formula; symmetry; system; theory; remark; result
Ti2Ni3; Cmcm; +1% uniaxial strain along [100]; MEAM (force field); doubtful: it relaxed to a cell whose proportions differ from the given one's by over 8%; "strain energy per atom 0.258 meV per atom; uniaxial stress (+ tensile, − compressive) 0.622 GPa"
Ge4Sn4S2Te5Se; P2/m; +3% biaxial strain in the (001) plane, other dimensions held; r2SCAN meta-GGA; -; "strain energy per atom 12.60 meV per atom; average in-plane normal stress (+ tensile, − compressive) 1.727 GPa"
NaGaTe2; P-4m2; -0.5% biaxial strain in the (001) plane; vdW-DF-C09; -; "strain energy per atom 0.313 meV per atom; average in-plane normal stress (+ tensile, − compressive) -0.303 GPa"
Sc4SiGeO10; I-4m2; +1.5% shear strain between [110] and [001]; DFT (PBEsol); -; "strain energy per atom 0.749 meV per atom; shear stress component 1.254 GPa"